DFT results

According to r²SCAN, an O_N center (site 2 of 3) in Al2Ti8C3N3 [P3m1] (doped with 11.1% oxygen) has a density of states within about 0.4 eV of the Fermi level of 0.400 states/eV per atom.
According to r²SCAN-L, Ta10Ge7 [P-31m] has a density of states within about 0.4 eV of the Fermi level of 0.459 states/eV per atom.
At the r²SCAN level, Fe2NbTi3 [P4/mmm] shows a volume of 14 Å³/atom.
According to PBEsol, the TiZr2GeO8(100) surface [Cmmm] (d_slab = 9.9 Å) has a calculated band gap of 1.1 eV.
At the optB88-vdW level, SnIrHf [F-43m] shows a density of states within about 0.2 eV of the Fermi level of 1.371 states/eV per atom and a mean Fermi velocity of 2.528 10⁵ m/s.
At the HSE06 level, AlB2 [P6/mmm] shows a density of states within about 0.4 eV of the Fermi level of 0.110 states/eV per atom.
At the EAM (force field) level, Ni2Co4WMo [Cmmm] (remark: doubtful: it relaxed to a cell whose proportions differ from the given one's by over 8%) shows a volume of 12 Å³/atom.
At the PBEsol level, AuK2I3Br2 [P-1] shows an energy of mixing from K2AuI5 and K2AuBr5 in the C2/m structure of 0.123 meV/atom.
At the r²SCAN level, a neutral V_Zn center in Zn2Si3O8 [C2/m] (26 atoms per supercell) shows a largest spin moment on one atom of 0.309 μB.
At the r²SCAN+SOC level, a Mo_W center in WV3 [P4/mmm] (1/8 substitution) (remark: doubtful: it includes the strain energy of another functional's geometry) shows a substitution energy of -0.1 eV.
At the rMS-RPBEl level, Zn3CdSe2Te2 [P3m1] (remark: doubtful: the gap is so narrow that the bands may be inverted) shows an electron effective mass of 0.08 m_e.
According to HSE06, a Bi_Ge center in Ag2BeGeS4 [I-4] (1/4 substitution) has a calculated widest gap near the Fermi level of 1.231 eV, a calculated gap between filled and empty levels of 0.628 eV, a net spin moment of the cell of 1 μB and a largest spin moment on one atom of 0.141 μB.
According to r²SCAN, Zn6Au3AgRh2 [I4mm] has a density of 12.11 g/cm³, a mean distance to the nearest neighbour of 2.645 Å, a lattice constant a of 4.241 Å, a lattice constant c of 19.78 Å, a mean distance from Au to its 14 nearest neighbours of 2.906 Å and a mean distance from Ag to its 14 nearest neighbours of 2.902 Å.
According to rMS-RPBEl, the Pd3Se4(001) surface [C2/m] (d_slab = 11.1 Å) has a work function of 5.1 eV.
At the rev-vdW-DF2 level, an atomically thin sheet of TiGeTe6 [C2/m] (number of layers: 1) shows an ionization potential of 5.0 eV.
According to r²SCAN, a P_O center in modified-fluorite RuO2 (1/32 substitution) has a density of states within about 0.4 eV of the Fermi level of 0.555 states/eV per atom.